First-principles data

With GGA-PBE, we obtain for orthorhombic Be1 La2 Mg1 S5 in Cmc2$_{1}$ a density of 4.18 g/cm³, an energy above competing phases of 34 meV/atom and a cohesive energy of 4.97 eV/atom.

Calculations on tetragonal Co4 P2 Zr1 in P4$_{2}$/mnm (spin polarization neglected) with r²SCAN yield a density of 7.87 g/cm³, a cohesive energy of 5.12 eV/atom and a states at Fermi level of 1.22 per eV per atom.

Calculations on orthorhombic sodium metasilicate in Cmc2$_{1}$ with r²SCAN yield a density of 2.65 g/cm³, an energy above competing phases of -46 meV/atom and a cohesive energy of 5.11 eV/atom. Experimentally, it has a density of 2.61 g/cm³ (orthorhombic, 293 K).

With r2SCAN+rVV10, we obtain for RbAlSi in C2/m a density of 2.51 g/cm³, an energy above competing phases of 135 meV/atom and a cohesive energy of 3.12 eV/atom.

Calculations on orthorhombic Al1 B1 Zr1 in Cmcm with r²SCAN yield a density of 4.94 g/cm³, an energy above competing phases of 231 meV/atom, a cohesive energy of 5.76 eV/atom and a states at Fermi level of 0.47 per eV per atom.

Calculations on monoclinic As3 V2 in C2/m with r²SCAN yield a density of 6.06 g/cm³, an energy above competing phases of 194 meV/atom, a cohesive energy of 3.92 eV/atom and a states at Fermi level of 0.33 per eV per atom.

Calculations on orthorhombic potassium tritelluride in Pmmn with r2SCAN+rVV10 yield a density of 3.95 g/cm³, an energy above competing phases of 41 meV/atom and a cohesive energy of 2.69 eV/atom.

Calculations on tetragonal strontium selenogallate in I$\bar{4}$ with r2SCAN+D3 yield a density of 4.74 g/cm³ and an energy above competing phases of 50 meV/atom.